DFT results

1. CoZn3(112) slab (#139): r2SCAN specific surface energy 1.35 J m-2
2. NaPd5Si2 (Immm), (011) surface: r2SCAN specific surface energy 1.23 J m-2
3. Ca2PbO4 (calcium plumbate) (#55), (101) face: r²SCAN+rVV10 specific surface energy 1.23 J m-2
4. CsK2AlO3(11-1) slab (#12): r2SCAN specific surface energy 0.31 J m-2